A Si atom (in a molecule with no bond to the surface; bonded to N and 3 C; one of 2 alike) of intact adsorbed SiMe3(NHSiMe3) on bare Ir(111) (coverage 0.98 per nm²) was studied in r2SCAN+rVV10 (remark: at best metastable, as a reacted form is lower), where its bond length Si-N equals 1.74 Å, its bond length Si-C equals 1.87 Å and its height above the adsorbate-free surface's top heavy atom equals 4.2 Å.
Within r2SCAN+rVV10, a Si atom (in C4H12NSi; bonded to N and 2 C, and to 2 Ta of the surface) of reacted SiMe2(NMe2)2 (split into C4H12NSi (on Ta) and C2H6N (on Ta)) on bare θ-TaN(0001), ending in Ta (1.12 nm⁻² coverage) (remark: the surface is metastable, as it has a lower form; other products may be lower) is found to have a bond length Si-N of 1.85 Å, a shortest bond length Si-C of 1.91 Å, a longest bond length Si-C of 1.92 Å, a shortest bond length Si-Ta (to the surface) of 2.72 Å, a longest bond length Si-Ta (to the surface) of 2.74 Å and a height above the adsorbate-free surface's top heavy atom of 2.2 Å.
Within r2SCAN+rVV10, a surface Si atom (bonded to N and 2 Si, and to F of the adsorbate; 1.6 Å below the adsorbate-free surface's top heavy atom) beside reacted XeF2 (split into Xe (with no bond to the surface) and 2 × F (on Si)) on NH2/H-terminated Si(100)-(2×1) (one of each per dimer, all NH2 on the same side of the dimer row) (0.85 nm⁻² coverage) (remark: other products may be lower) is found to have a bond length Si-N of 1.70 Å, a bond length Si-Si of 2.34 Å and a bond length Si-F (to the adsorbate) of 1.63 Å.
Within RPBE at r2SCAN's lattice, Si on N's site next to Ti on Si's site in β-Si3N4 (P63/m) (charge +2, Cs symmetry) (remark: the ground state's spin is unsure) is found to have a bond length Si-N (the shortest at the defect) of 1.672 Å.